First-principles data

Calculations on tetragonal CdMg6S8Zn (P4/mmm) with MACE-MPA-0 (machine-learned potential) yield a lowest zone-center optical phonon frequency (negative if imaginary) of -53.69 1/cm.
Calculations on monoclinic ILaN2Th (P2_1/m) (at 3 GPa) with r²SCAN yield a lowest zone-center optical phonon frequency (negative if imaginary) of 45.13 1/cm.